First-principles data

RbAg4Br7 [Immm] by r2SCAN+rVV10 => minimum Ag–Br interatomic distance 2.60 Å, minimum Rb–Br interatomic distance 3.73 Å